formula & symmetry & system & method & wavenumber of the lowest-lying optical phonon at the Brillouin zone centre (negative if imaginary) [cm^-1] & ⟨ε∞⟩ & orientationally averaged refractive index in the long-wavelength limit \\
\hline
RbAuICl & Cm & at the lattice parameters of KAuICl & PBEsol & 51.79 & 2.752 & 1.659 \\